Computed values

Formula, Symmetry, System, Method, Remark, Result
Fe₂LaBa₃O₉, P3̄m1, "neutral point defect V(Ba) (9-fold site), 30-atom cell", HSE06, -, density of states within about 0.4 eV of the Fermi level 0.049 states/eV per atom; spin polarisation near the Fermi level -11.60 %; net spin moment of the cell 12 μB; largest spin moment on one atom 2.952 μB
HgCd₃S₂Se₂ (112̄0) surface, R3m, 10.5 Å film, LDA, doubtful: it includes the strain energy of another functional's geometry, surface energy 0.42 J/m²
BaSc2Te4, Cmcm, "Pb substituting for Sc, 1 in 8", r²SCAN, -, lattice constant a 4.384 Å; lattice constant b 14.13 Å; lattice constant c 15.01 Å; mean distance from the doped site to its 6 nearest neighbours 3.172 Å; change in volume per atom 2.261 %
Li₂TeCl₆, P3̄1m, "sheet, 1 layer", HSE06+D3, -, mean distance to the nearest neighbour 2.547 Å; height between the outermost atoms 2.824 Å; lattice constant a 6.423 Å
Ca3Ga4Al2, C2/m, "(010) surface, 4.4 Å film", LDA, -, work function 2.67 eV
Ba4InGa3Bi4, P3m1, -, r²SCAN, -, electron effective mass 0.33 electron masses
YScO4, Cm, "Dy substituting for Y, 1 in 4", r²SCAN, doubtful, calculated widest gap near the Fermi level 1.434 eV
CoPSe, Pca2₁, -, MACE-MPA-0 (machine-learned potential), without LO-TO splitting, highest zone-center phonon 347 cm⁻¹
Hg₃CdSe₄, Pmn2₁, -, r²SCAN, -, volume 29.5 Å³ per atom
LaPbSbO6, P312, "neutral Cu interstitial, 27-atom cell", PBEsol, -, calculated widest gap near the Fermi level 1.014 eV; calculated gap between filled and empty levels 0.000 eV
GaCu₈Si₂, Immm, -, OFR2, doubtful: it includes the strain energy of another functional's geometry, formation energy -0.05 eV per atom
CoNiGe, Pmc21, -, PET-OMat-S (machine-learned potential), -, formation energy -0.23 eV per atom